Simulation summary

oxygen vacancy in amorphous In–Ga–Zn–O (In:Ga:Zn = 2:1:3) (averaged across sites) was studied in DFT (r2SCAN) (remark: a learned potential made the glass; not checked against measurements), where its lowest single-hop barrier (charge +2, the vacancy moves) equals 0.57 eV.
interstitial F in amorphous In-Ga-Zn oxide (In:Ga:Zn = 2:3:1) (mean over sites) was studied in DD-PBE0 (remark: a learned potential made the glass; not checked against measurements; a lower hop is often missed; one hop doesn't show how mobile it is), where its lowest single-hop barrier (charge -1, F moves to another place) equals 1.09 eV.
fluorine interstitial (F_i) in a-In-Ga-Zn-O with In:Ga:Zn = 10:1:1 (averaged across sites) was studied in DFT (r2SCAN) (remark: a learned potential made the glass; not checked against measurements; a lower hop is often missed; one hop doesn't show how mobile it is; the sites that gave a value needn't be typical), where its lowest single-hop barrier (charge -1, F moves to another place) equals 1.12 eV.
oxygen interstitial (O_i) in a-In-Ga-Zn-O with In:Ga:Zn = 1:4:1 (averaged across sites) was studied in hybrid DFT (HSE06) (remark: a learned potential made the glass; not checked against measurements; it may sooner change its charge at some sites; a lower hop is often missed), where its lowest single-hop barrier (charge -2, the spare oxide ion moves on) equals 0.88 eV.
a substitutional H on an O site in amorphous tin zinc oxide (Sn/Zn = 1/2) (averaged across sites) was studied in hybrid DFT (HSE06) (remark: a learned potential made the glass; not checked against measurements), where its lowest single-hop barrier (charge +1, from H on metal to a hydroxyl) equals 1.00 eV and its lowest single-hop barrier (charge +1, H moves among the metals) equals 1.77 eV.
Within hybrid DFT (HSE06), interstitial O in amorphous In-Ga oxide (In:Ga = 1:1) (mean over sites) (remark: a learned potential made the glass; not checked against measurements; it may sooner change its charge at most sites; a lower hop is often missed) is found to have a lowest single-hop barrier (charge 0, the O-O bond passes to another pair of O) of 1.24 eV.